{"formula": "HfNbNi6", "sg": "No. 187", "xc": "DFT (r2SCAN)", "Nb quadrupolar coupling constant CQ (absolute value) [MHz]": 46.4, "highest-frequency Nb NQR line [MHz]": 7.74}
{"formula": "Sr2Ca2Au3", "sg": "No. 166", "xc": "DFT (r2SCAN)", "ρ × λ (worst axis) [×10⁻¹⁶ Ω m²]": 21.0}